DFT results

alpha-quartz germanium oxide, complex formed by interstitial H and N replacing O, energetically preferred configuration in each charge state by HSE06 (remark: not checked against measurements) → relaxation volume in charge state +1 with the Fermi level at the valence band maximum 1.2 Å^3, Ω_rel for q = +1 with EF at the conduction-band minimum 10.2 Å^3
amorphous In-Ga-Zn oxide (In:Ga:Zn = 3:1:2), In atom (bonded to 6 O; 3.85 Å from the defect) at an O vacancy holding one H (charge -1; as H on metal; the missing O was bonded to 1 In and 3 Zn; nearest metals Zn at 1.7 Å, Zn at 1.9 Å, In at 2.0 Å, Zn at 2.1 Å and Zn at 3.3 Å) by r²SCAN (remark: not checked against measurements; a learned potential made the glass; it may ionize in a larger cell; metals trap two of the electrons, and in HSE06 such forms are almost never as stable as charge +1; without the cell's charged background, about 0.2 eV higher per unit of positive charge; with the core hole its sign may differ) → initial-state In 1s core-level shift (CLS) from the mean In binding energy in the defect-free film 0.37 eV, initial-state chemical shift of the In 1s XPS binding energy from the same atom's defect-free value 0.04 eV